First-principles data

- TiMnS4 (space group P2/m): rVV10 (remark: doubtful: it relaxed to a cell whose proportions differ from the given one's by over 8%) density of states within about 0.4 eV of the Fermi level 0.300 states/eV per atom, spin polarisation near the Fermi level -20.79 %, largest spin moment on one atom 2.720 μB
- half-Heusler HfRuSb, neutral antisite antimony on the ruthenium sublattice (Sb$_{Ru}$), 24-atom cell: PBEsol density of states within about 0.4 eV of the Fermi level 0.451 states/eV per atom
- MgAl$_2$ (space group #70): r2SCAN density of states within about 0.4 eV of the Fermi level 0.398 states/eV per atom
- HfTa$_4$Nb$_2$C$_7$ (space group #2), neutral interstitial hydrogen atom (H$_{i}$), 28-atom cell: optB88-vdW density of states within about 0.4 eV of the Fermi level 0.280 states/eV per atom
- Ta$_3$Ir$_4$Al (space group #123): r2SCAN density of states within about 0.4 eV of the Fermi level 0.577 states/eV per atom
- Zr4PtAg (space group P4/mmm), neutral Pt-on-Ag antisite, 24-atom cell: PBEsol density of states within about 0.4 eV of the Fermi level 0.673 states/eV per atom
- Ti$_3$NTe (space group #63): vdW-DF3-opt2 density of states within about 0.4 eV of the Fermi level 0.723 states/eV per atom
- Ta$_5$Ga$_3$ (space group #140): HSE06 density of states within about 0.4 eV of the Fermi level 0.450 states/eV per atom
- K$_2$NaZnF$_6$ (space group #87), cadmium atom occupying a zinc lattice site (Cd$_{Zn}$), 1 in 4: LDA density of states within about 0.4 eV of the Fermi level 0.606 states/eV per atom
- Sc4PAsBi2 (space group P2/m), neutral Bi-on-P antisite, 32-atom cell: r2SCAN+SOC density of states within about 0.4 eV of the Fermi level 0.282 states/eV per atom
- Zr3InN2 (space group P63/mmc), P substituting for N, 1 in 12: v2-sregTM density of states within about 0.4 eV of the Fermi level 0.463 states/eV per atom
- Au$_3$Cu$_7$Ga$_4$ (space group #2), neutral gallium-site vacancy (V$_{Ga}$) (next to 4 Au and 6 Cu), 28-atom cell: r2SCAN density of states within about 0.4 eV of the Fermi level 0.299 states/eV per atom
- VMoMnFeAl (space group #160): PBEsol density of states within about 0.4 eV of the Fermi level 0.642 states/eV per atom
- Cu3FeSe4 (space group P-43m), Al substituting for Fe, 1 in 4: r2SCAN density of states within about 0.4 eV of the Fermi level 0.539 states/eV per atom, spin polarisation near the Fermi level 39.11 %, net spin moment of the cell 7.116 μB, largest spin moment on one atom 3.085 μB
- Pt$_7$Cu (space group #225): r2SCAN+rVV10 density of states within about 0.4 eV of the Fermi level 1.108 states/eV per atom
- SrHfZr$_2$N$_4$ (space group #160), titanium atom occupying a zirconium lattice site (Ti$_{Zr}$) (site 2 of 2), 1 in 8: HSE06 density of states within about 0.4 eV of the Fermi level 0.210 states/eV per atom